{"compound": "ordered Rb0.5K0.5PbP", "space_group": "P3m1", "method": "PET-MAD-S 1.6 (machine-learned potential)", "isotropic shear modulus μ (Hill approximation) [GPa]": 16.67, "polycrystalline Young's modulus (Hill) [GPa]": 41.37, "elastic stiffness coefficient c11 [GPa]": 48.41, "elastic stiffness coefficient c12 [GPa]": 16.52, "elastic stiffness coefficient c13 [GPa]": 16.59, "elastic stiffness coefficient c33 [GPa]": 43.40}
{"compound": "Fe3 Ta2 Zr1", "space_group": "P4/mmm", "method": "AM05", "formation energy [eV/atom]": -0.21}
{"compound": "Cu1 In2 Ni5", "space_group": "R-3m", "method": "PET-OMat-S (machine-learned potential)", "elastic stiffness coefficient c11 [GPa]": 227.8, "elastic stiffness coefficient c12 [GPa]": 123.7, "elastic stiffness coefficient c13 [GPa]": 91.64, "elastic stiffness coefficient c33 [GPa]": 260.6, "elastic stiffness coefficient c44 [GPa]": 19.45}
{"compound": "ordered Cs0.5Rb1.5PCl5", "space_group": "Pmm2", "method": "r2SCAN meta-GGA", "volume [Å³/atom]": 31.4}
{"compound": "Co1 Cu1 Ni1 W1", "space_group": "Pmmm", "method": "HSE06 hybrid DFT", "remark": "without LO-TO splitting", "highest-frequency Γ mode without LO–TO splitting [cm^-1]": 268}
{"compound": "face-centered cubic argon", "system": "at 6 gigapascals", "method": "r²SCAN+D3(BJ)", "remark": "doubtful", "volume [Å³/atom]": 24.2}
{"compound": "AsRhF6", "space_group": "R-3", "method": "HSE06 hybrid DFT", "theoretical lowest direct bandgap [eV]": 3.524}
{"compound": "Sc9Al3N2", "space_group": "P-3m1", "system": "-1.5% biaxial strain in the (0001) plane", "method": "r2SCAN meta-GGA", "(0001) out-of-plane strain [%]": 0.618}
{"compound": "Mn2 Ni4 Pd1 Pt1", "space_group": "Pmm2", "method": "r2SCAN meta-GGA", "formation energy [eV/atom]": -0.29}
{"compound": "CuPdN2", "space_group": "I-42d", "method": "r2SCAN meta-GGA", "mass per unit volume [g cm⁻³]": 6.993, "average nearest-neighbor distance [Å]": 1.955, "a-axis length [Å]": 4.544, "c [Å]": 9.107, "mean bond length between the Cu site and its 4 nearest neighbours [Å]": 1.940}
{"compound": "Mn2CoAl3", "space_group": "P4/mmm", "method": "DFT (PBEsol)", "M_orb for the most magnetic atomic species [μ_B]": 0.029, "polycrystalline Poisson's ratio ν (Hill average)": 0.237, "polycrystalline longitudinal elastic wave velocity vl [km s⁻¹]": 7.033, "transverse sound velocity vt of the polycrystalline aggregate [km s⁻¹]": 4.126, "Debye temperature ΘD from the average sound velocity [K]": 590.9}
{"compound": "Hf2 Mo1 N2 V1", "space_group": "Amm2", "method": "PET-OMat-S (machine-learned potential)", "remark": "without LO-TO splitting", "highest-frequency Γ mode without LO–TO splitting [cm^-1]": 594}
{"compound": "Hf1 Ru1 Ta6", "space_group": "Fmmm", "method": "r2SCAN meta-GGA", "a-axis length [Å]": 6.612, "b [Å]": 6.615, "c [Å]": 12.93, "mass per unit volume [g cm⁻³]": 16.03, "average nearest-neighbor distance [Å]": 2.824}
{"compound": "Au4 Mg3 Mn1", "space_group": "I4/mmm", "method": "PBEsol+SOC", "DOS within ~0.2 eV of EF [states/eV per atom]": 0.338, "largest atomic spin magnetic moment [μ_B]": 3.806, "largest magnitude of the atomic orbital moment μL [μ_B]": 0.034}
{"compound": "PbHg3STe3", "space_group": "Pmm2", "method": "r2SCAN meta-GGA", "volume [Å³/atom]": 35.6}
{"compound": "Al2 Ba2 O5", "space_group": "P4/mmm", "system": "at 5 gigapascals", "method": "HSE06 hybrid DFT", "remark": "doubtful", "hole conductivity effective mass (directional harmonic mean) [mₑ]": 0.982}